r2SCAN+rVV10 run on C7H7Cl2NO2S [P-1] finished: electron occupation of the 2p subshell per nitrogen atom = 4.0, occupied N 2p band center relative to the valence band maximum = -5.51 eV, electron occupation of the 3p subshell per sulfur atom = 1.5, occupied S 3p band center relative to the valence band maximum = -7.37 eV, electron occupation of the 3p subshell per chlorine atom = 5.1, occupied Cl 3p band center relative to the valence band maximum = -3.30 eV
r2SCAN+U run on Ac2MgCrO6 [P21/c] finished: electron occupation of the 2p subshell per oxygen atom = 4.9, occupied O 2p band center relative to the valence band maximum = -2.59 eV
r²SCAN run on Mg4Ir2AlSi [P-6m2] finished: electron occupation of the 5d subshell per iridium atom = 8.5, Ir 5d-band center vs. EF (occupied states) = -2.83 eV, electron occupation of the 3p subshell per aluminum atom = 2.6, Al 3p-band center vs. EF (occupied states) = -3.23 eV, electron occupation of the 3p subshell per silicon atom = 3.4, Si 3p-band center vs. EF (occupied states) = -3.61 eV
r²SCAN run on La6AgSi2 [Immm] finished: electron occupation of the 3p subshell per silicon atom = 2.9, Si 3p-band center vs. EF (occupied states) = -2.02 eV
r2SCAN+U run on Sr3CuSb2O9 [C2/m] finished: electron occupation of the 3d subshell per copper atom = 9.1, occupied Cu 3d band center relative to the valence band maximum = -3.50 eV, electron occupation of the 5s subshell per antimony atom = 0.6, occupied Sb 5s band center relative to the valence band maximum = -8.61 eV, electron occupation of the 5p subshell per antimony atom = 1.1, occupied Sb 5p band center relative to the valence band maximum = -5.21 eV
r²SCAN run on Nb2Ru3Pt3 [Pmmm] finished: electron occupation of the 4d subshell per niobium atom = 4.1, Nb 4d-band center vs. EF (occupied states) = -3.37 eV, electron occupation of the 4d subshell per ruthenium atom = 7.3, Ru 4d-band center vs. EF (occupied states) = -2.69 eV, electron occupation of the 5d subshell per platinum atom = 8.8, Pt 5d-band center vs. EF (occupied states) = -4.27 eV
r²SCAN run on Zr4ZnC3 [P63/mmc] finished: electron occupation of the 4d subshell per zirconium atom = 2.9, electron occupation of the 3d subshell per zinc atom = 9.9, Zn 3d-band center vs. EF (occupied states) = -6.76 eV, electron occupation of the 2p subshell per carbon atom = 3.3, C 2p-band center vs. EF (occupied states) = -2.88 eV
r²SCAN run on Ba12InSi5 [Immm] finished: electron occupation of the 5p subshell per barium atom = 6.0, Ba 5p-band center vs. EF (occupied states) = -14.22 eV, electron occupation of the 5s subshell per indium atom = 1.7, In 5s-band center vs. EF (occupied states) = -4.63 eV, electron occupation of the 5p subshell per indium atom = 3.4, In 5p-band center vs. EF (occupied states) = -0.51 eV
r²SCAN run on ZrNi4Ir [F-43m] finished: electron occupation of the 4d subshell per zirconium atom = 3.2, Zr 4d-band center vs. EF (occupied states) = -2.86 eV, electron occupation of the 3d subshell per nickel atom = 8.8, Ni 3d-band center vs. EF (occupied states) = -2.04 eV, electron occupation of the 5d subshell per iridium atom = 8.1, Ir 5d-band center vs. EF (occupied states) = -2.71 eV
r²SCAN run on MgZr6Sb2 [P-62m] finished: electron occupation of the 4d subshell per zirconium atom = 3.2, Zr 4d-band center vs. EF (occupied states) = -1.29 eV, electron occupation of the 5s subshell per antimony atom = 1.5, Sb 5s-band center vs. EF (occupied states) = -10.07 eV, electron occupation of the 5p subshell per antimony atom = 3.7, Sb 5p-band center vs. EF (occupied states) = -3.44 eV
r²SCAN run on ZrNb2Al5 [I4/mmm] finished: electron occupation of the 4d subshell per zirconium atom = 3.5, Zr 4d-band center vs. EF (occupied states) = -2.44 eV, electron occupation of the 4d subshell per niobium atom = 4.4, Nb 4d-band center vs. EF (occupied states) = -2.38 eV, electron occupation of the 3p subshell per aluminum atom = 2.1, Al 3p-band center vs. EF (occupied states) = -3.59 eV
r2SCAN+U run on LaNi2O4 [C2/c] finished: electron occupation of the 2p subshell per oxygen atom = 4.9, occupied O 2p band center relative to the valence band maximum = -2.88 eV